Calculated properties

When SrPtSeO6 (P312) is calculated with BEEF-vdW, the elastic stiffness coefficient c13 is 52.10 GPa, the elastic stiffness coefficient c33 is 119.1 GPa, the elastic stiffness coefficient c44 is 40.11 GPa, the polycrystalline Poisson's ratio ν (Hill average) is 0.295, the longitudinal wave speed cL in a polycrystal is 5.212 km/s and the vt (polycrystal) is 2.812 km/s.
We ran HSE03 on ordered BaS0.25Se0.75 (P4/mmm) and found that its elastic stiffness coefficient c13 is 15.28 GPa, its elastic stiffness coefficient c33 is 87.13 GPa, its elastic stiffness coefficient c44 is 17.23 GPa, its polycrystalline Poisson's ratio ν (Hill average) is 0.252, its longitudinal wave speed cL in a polycrystal is 3.836 km/s and its vt (polycrystal) is 2.208 km/s.